Computed values

When the SrCuBi (11$\bar{2}$0) surface (P$\bar{6}$m2) (4.5 Å film) is calculated with PBEsol, the ionization energy is 3.1 eV.
When the (11-20) surface of Ga3Al2N3P2 (R3m) (6.8 Å film) is calculated with r2SCAN+SOC, the ionization energy is 5.3 eV.
We ran PBEsol+D3(BJ) on a two-dimensional structure of P$_{2}$S$_{3}$ (Pmn2$_{1}$) (4 layers) and found that its ionization energy is 6.1 eV.
We ran PBEsol on the TlCNS (010) surface (Pbcm) (6.7 Å film) and found that its ionization energy is 5.8 eV.
When the ZnBi$_{2}$F$_{8}$ (010) surface (C2/m) (3.7 Å film) is calculated with WC, the ionization energy is 7.5 eV.
We ran HSE06 on the tetragonal double perovskite Sr$_{2}$ZnWO$_{6}$ (100) surface (8.3 Å film) and found that its ionization energy is 6.4 eV.
We ran SCAN+rVV10 on the ordered CdS$_{0.4}$Se$_{0.4}$Te$_{0.2}$ (010) surface (Cm) (4.3 Å film) and found that its ionization energy is 6.0 eV.
We ran HSE12 on a (10$\bar{1}$1)-cut slab of Rb$_{2}$HfCl$_{6}$ (about 12 Å thick ({111} on the underlying cubic axes), with Cs for the outermost Rb) and found that its ionization energy is 7.9 eV.
We ran TASK on the CuSbSe (010) surface (Pnma) (6.1 Å film) and found that its ionization energy is 4.8 eV.
We ran LDA on a two-dimensional structure of PbAt$_{2}$ (R$\bar{3}$m) (1 layer) and found that its ionization energy is 6.1 eV.
We ran PBEsol on the (001) surface of UPb2TeO8 (P21/c) (11.9 Å film) and found that its ionization energy is 5.9 eV.
When the LiAg$_{3}$Cl$_{4}$ (100) surface (I$\bar{4}$2m) (14.5 Å film) is calculated with HISS+SOC, the ionization energy is 8.7 eV.
When a two-dimensional structure of NiCO$_{5}$ (P1) (1 layer) is calculated with rVV10 (remark: doubtful: the run may have ended in a false, metastable or unconverged electronic or spin state), the ionization energy is 6.9 eV.
We ran optB88-vdW on the ZnInNO (010) surface (Pmc2$_{1}$) (5.8 Å film) (remark: doubtful: the cells may differ in a second way, such as a distortion that only some of them made, so their differences needn't come from the stated change) and found that its ionization energy is 5.6 eV.
We ran HSE06 on the (100) surface of B2NP (Pmn21) (12.9 Å film) and found that its ionization energy is 5.4 eV.
We ran PBEsol+D3 on the CsAuF$_{6}$ (11$\bar{2}$0) surface (R$\bar{3}$m) (16.1 Å film) and found that its ionization energy is 8.6 eV.
We ran r2SCAN on the MgBeSe$_{2}$ (11$\bar{2}$0) surface (P3m1) (7.8 Å film) and found that its ionization energy is 6.3 eV.
We ran PBEsol on the $\mathrm{Br_{Cl}}$ defect in a sheet of ScOCl (1 in 8) and found that its ionization energy is 7.9 eV.
We ran PBEsol on the MgCd$_{2}$SSe$_{2}$ (11$\bar{2}$0) surface (P3m1) (3.9 Å film) and found that its ionization energy is 5.9 eV.
When the Pb$_{4}$CdS$_{5}$ (001) surface (I4/m) (11.7 Å film) is calculated with HISS, the ionization energy is 5.1 eV.
We ran PBEsol on the Li$_{2}$SnF$_{6}$ (001) surface (P4$_{2}$/mnm) (4.6 Å film) and found that its ionization energy is 8.7 eV.
We ran HSE12s on the (11-20) surface of CsRbHCl (R3m) (9.1 Å film) and found that its ionization energy is 4.2 eV.
When a sheet of ilmenite-type SnTiO3 (R-3) (2 layers) is calculated with HISS, the ionization energy is 5.4 eV.
We ran r2SCAN+SOC on the ordered Ba$_{0.5}$Sr$_{0.5}$ZnSi$_{0.5}$Sn$_{0.5}$ (11$\bar{2}$0) surface (P3m1) (4.4 Å film) and found that its ionization energy is 3.1 eV.